CaLa₂In₂ [P4/mbm, no. 127] by r2SCAN meta-GGA -> lanthanum 5d occupation number per atom 2.1, La 5d-band center vs. EF (occupied states) -1.17 eV, lanthanum 4f occupation number per atom 0.1, La 4f-band center vs. EF (occupied states) -0.63 eV, indium 5s occupation number per atom 1.2, In 5s-band center vs. EF (occupied states) -5.07 eV
Rb₃Tl₃BaI₈ [R3̄m, no. 166] by r²SCAN+rVV10 -> rubidium 4p occupation number per atom 6.0, barycentre of the filled part of the Rb 4p band referenced to the valence band edge Ev -9.92 eV, thallium 6s occupation number per atom 2.0, barycentre of the filled part of the Tl 6s band referenced to the valence band edge Ev -3.62 eV, thallium 6p occupation number per atom 0.9, barium 5p occupation number per atom 6.0
C₅H₁₁GdO₈ [P2₁/m, no. 11] by r²SCAN+rVV10 -> gadolinium 5d occupation number per atom 1.1, barycentre of the filled part of the Gd 5d band referenced to the valence band edge Ev -3.20 eV, gadolinium 4f occupation number per atom 7.1, barycentre of the filled part of the Gd 4f band referenced to the valence band edge Ev -1.93 eV, hydrogen 1s occupation number per atom 0.5, barycentre of the filled part of the H 1s band referenced to the valence band edge Ev -4.59 eV
Tutton salt Tl₂Ni(SO₄)₂·6H₂O by r²SCAN+U -> thallium 6s occupation number per atom 2.0, barycentre of the filled part of the Tl 6s band referenced to the valence band edge Ev -2.24 eV, thallium 6p occupation number per atom 0.4, barycentre of the filled part of the Tl 6p band referenced to the valence band edge Ev -2.98 eV, nickel 3d occupation number per atom 8.2, barycentre of the filled part of the Ni 3d band referenced to the valence band edge Ev -1.83 eV
Bi₃AsTe₃ [P2₁/m, no. 11] by r²SCAN+rVV10 -> bismuth 6s occupation number per atom 1.9, barycentre of the filled part of the Bi 6s band referenced to the valence band edge Ev -10.81 eV, bismuth 6p occupation number per atom 2.6, barycentre of the filled part of the Bi 6p band referenced to the valence band edge Ev -3.56 eV, arsenic 4s occupation number per atom 1.8, barycentre of the filled part of the As 4s band referenced to the valence band edge Ev -10.46 eV
Ce₂Cu₂O₂TeSe [P4mm, no. 99] by r2SCAN meta-GGA -> cerium 5d occupation number per atom 1.3, barycentre of the filled part of the Ce 5d band referenced to the valence band edge Ev -5.05 eV, cerium 4f occupation number per atom 1.2, barycentre of the filled part of the Ce 4f band referenced to the valence band edge Ev -0.61 eV, copper 3d occupation number per atom 9.8, barycentre of the filled part of the Cu 3d band referenced to the valence band edge Ev -3.11 eV
GdCrO3 [Pnma] by r²SCAN+U -> oxygen 2p occupation number per atom 5.0, barycentre of the filled part of the O 2p band referenced to the valence band edge Ev -3.25 eV
Ba₃SrNb₂O₉ [P3̄m1, no. 164] by r2SCAN meta-GGA -> barium 5p occupation number per atom 5.9, barycentre of the filled part of the Ba 5p band referenced to the valence band edge Ev -10.91 eV, niobium 4d occupation number per atom 2.6, barycentre of the filled part of the Nb 4d band referenced to the valence band edge Ev -3.19 eV, oxygen 2p occupation number per atom 5.1, barycentre of the filled part of the O 2p band referenced to the valence band edge Ev -1.71 eV